Computed values

| Formula | Case | Method | Remark | r_min(E = 3 eV) [Å] | r_min(E = 10 eV) [Å] |
|---|---|---|---|---|---|
| Be–Y pair (neutral atoms, isolated) | lowest state found, impact parameter b = 0, vs. Ecm | scalar-relativistic MP2 | not checked against measurements; less sure, as one determinant describes the pair poorly | 1.773 | 1.358 |